Calculated properties

r²SCAN run on Ag₂AuSn₂ [#2] finished: lightness (L*) = 86, colour parameter a* = 3, CIELAB yellow-blue coordinate b* = 1, C* value in CIELAB color space = 3
r2SCAN shifted to the HSE06 gap run on Cs2C2O4 [P21/c] finished: real part of the refractive index for E ∥ b at 589 nm = 1.60, n(589 nm) at 30° from c = 1.61, refractive index at 589 nm in a direction 37° from the a axis = 1.63
r²SCAN run on La₄Ni₂Ag [#63] finished: volume = 28.2 Å³/atom
r²SCAN run on Ca₂Ag₆Sn [#12], Sn-119 Mossbauer data finished: Sn Mössbauer isomer shift with respect to CaSnO₃ or SnO₂ = 1.71 mm/s, ΔEQ(Sn) = -0.57 mm/s, principal EFG component Vzz at the Sn site = 6.43 ×10²¹ V/m², ηQ(Sn) = 0.67
r2SCAN with spin–orbit coupling run on Fr4HgAs2 [R-3m] finished: magnitude of the valence-band spin splitting = 0.00 meV, valence-band spin-splitting coefficient α = 0.00 eV Å, conduction-band spin splitting = 0.00 meV, spin-splitting parameter α of the conduction band = 0.00 eV Å
r²SCAN run on ZrGa₃ [#221] finished: ħω_p = 7.67 eV, root mean square (RMS) electron velocity on the Fermi surface = 10.0 ×10⁵ m/s, ρ0λ product = 8.95 ×10⁻¹⁶ Ω m²
r²SCAN run on Ca₂Pd₃Au [#166] finished: abs. cross section per particle volume (small sphere in water, 400–700 nm) = 22 μm²/μm³, abs. cross section per particle volume (small sphere in water, 700–1350 nm) = 5.1 μm²/μm³
r²SCAN run on Pt₂Ag₁₃ [#2] finished: Fermi-level DOS including spin-orbit effects = 0.26 per eV per atom
r²SCAN run on SrAg(CO3)2 [C2/c] finished: number of electrons in occupied 4d states per Ag atom = 9.6, centre of gravity of the occupied Ag 4d states with respect to the top of the valence band = -2.43 eV, number of electrons in occupied 2p states per C atom = 1.4, centre of gravity of the occupied C 2p states with respect to the top of the valence band = -6.23 eV, number of electrons in occupied 2p states per O atom = 4.8, centre of gravity of the occupied O 2p states with respect to the top of the valence band = -3.43 eV
r²SCAN run on BiHfSnO₆ [#102] finished: Bi-6s N(EF) per eV per Bi atom = 0.46, Bi-6p N(EF) per eV per Bi atom = 0.012, Hf-5d N(EF) per eV per Hf atom = 0.11, Sn-5s N(EF) per eV per Sn atom = 0.010, Sn-5p N(EF) per eV per Sn atom = 0.015, O-2p N(EF) per eV per O atom = 0.19
r²SCAN run on UAu₂Si₂ [#129] finished: average QTAIM charge of U = 1.66 e, average QTAIM charge of Au = -1.28 e, average QTAIM charge of Si = 0.45 e
r2SCAN+rVV10 run on Sn₂SeBrCl [#13] finished: minimum tin–chlorine bond distance d_min = 2.63 angstrom, minimum tin–selenium bond distance d_min = 2.74 angstrom, minimum tin–bromine bond distance d_min = 3.15 angstrom
r²SCAN run on La4Ni3Al16 [P4/mmm] finished: minimum nickel–aluminum bond distance d_min = 2.46 angstrom, first-neighbor distance r(Al–Al) = 2.60 angstrom, minimum lanthanum–aluminum bond distance d_min = 3.10 angstrom
r²SCAN run on Mg₂Au₃Ga [#164] finished: Fermi-level DOS including spin-orbit effects = 0.26 per eV per atom
r2SCAN+rVV10 shifted to the HSE06 gap run on TlCu₂Br₃ [#63] finished: threshold energy for direct absorption of 1 per micrometer = 3.40 eV, calculated absorption onset relative to the band gap = 0.23 eV, threshold energy for direct absorption of 10 per micrometer = 3.73 eV, 589 nm absorption coefficient due to k-conserving transitions = 0.00 per μm, ideal solar cell efficiency for a 0.5 μm thick absorber with direct absorption only = 1.6 %
r²SCAN run on Sr₂MgIr₄Ga₃ [#115] finished: principal EFG component Vzz at the Sr site = -0.46 ×10²¹ V/m², ηQ(Sr) = 0.18, Sr NQCC (absolute value) = 3.40 MHz, highest Sr NQR frequency = 0.566 MHz, principal EFG component Vzz at the Mg site = 0.24 ×10²¹ V/m², ηQ(Mg) = 0.00